1. SnMn6 [C2/m]: r2SCAN formation energy -0.01 eV/atom
2. V6Hf2LaSr7O24 [R-3m], double counting: following, bands: r2scan, kelvin: 600: r2SCAN+DMFT at 600 K, paramagnetic paramagnet's gap by DMFT 0.0 eV, paramagnet's largest lasting local moment along one axis by DMFT 0.74 μB, largest instantaneous local moment along one axis by DMFT 1.61 μB